DFT results

Chevrel phase CaMo₆S₈ | r²SCAN | calculated band gap Eg 0.00 eV; vs measured: band gap 0 eV (Chevrel phase, a metal, no gap)
TlGaSi2O6 (space group P1) | HSE | calculated band gap Eg 5.05 eV
Cu₃S₃Y (space group R3̄, No. 148) | TASK | calculated band gap Eg 1.90 eV; vs measured: Cu3S3Y (trigonal, P-3): band gap 1.78 eV (conductivity)
LiN₂OZr₂ (space group I4/mmm, No. 139) | r²SCAN | calculated band gap Eg 0.00 eV
tin(II) selenide (SnSe) (space group R3̄m, No. 166) | HSE06 with spin-orbit coupling | calculated band gap Eg 0.21 eV; vs measured: SnSe (phase not stated): band gap 0.9 eV (indirect, bulk)
ammonium silicofluoride ((NH₄)₂SiF₆) (space group Fm3̄m, No. 225) | HSE | calculated band gap Eg 9.08 eV
Al₄As₄MnSe (space group R3m, No. 160) | HSE | calculated band gap Eg 1.97 eV
GeK₃LiO₄ (space group P2₁/c, No. 14) | r²SCAN | calculated band gap Eg 4.19 eV
HgSe₄W₂ (space group P3̄m1, No. 164) | HSE | calculated band gap Eg 0.92 eV
β-SrBr2 (space group Fm-3m) | G0W0 with spin-orbit coupling | calculated band gap Eg 6.64 eV
GeMgTe₂ (space group P3m1, No. 156) | r²SCANh | calculated band gap Eg 2.15 eV
KMo₂O₄ (space group P1̄, No. 2) | HSE | calculated band gap Eg 1.06 eV
Ba₃Br₂SiTe₄ (space group Cmc2₁, No. 36) | HSE | calculated band gap Eg 2.45 eV
GaKTe₂ (space group I4/mcm, No. 140) | GW (G0W0@r²SCAN) | calculated band gap Eg 1.84 eV
K₃NaO₆Te₂ (space group P3̄, No. 147) | r²SCAN | calculated band gap Eg 3.72 eV
C₁₂GeSi₁₁ (space group P4̄m2, No. 115) | HSE | calculated band gap Eg 2.15 eV
In₂Se₃Sn (space group P3m1, No. 156) | r²SCAN | calculated band gap Eg 0.00 eV
TiW3Si8 (space group P4/mmm) | HSE | calculated band gap Eg 0.00 eV
chalcopyrite zinc tin nitride | r²SCAN+rVV10 | calculated band gap Eg 0.37 eV
BaSe₃Zn₂ (space group Pmn2₁, No. 31) | HSE | calculated band gap Eg 2.43 eV
Be₄HfN₄ (space group I4/m, No. 87) | r²SCAN | calculated band gap Eg 0.33 eV
ZnGa4Sb4Te (space group P1) | G0W0 with spin-orbit coupling | calculated band gap Eg 0.81 eV
HfO₄Pt (space group Pmn2₁, No. 31) | HSE | calculated band gap Eg 2.71 eV
MnAlSi (space group P4/mmm) | DD-r²SCANH | calculated band gap Eg 0.57 eV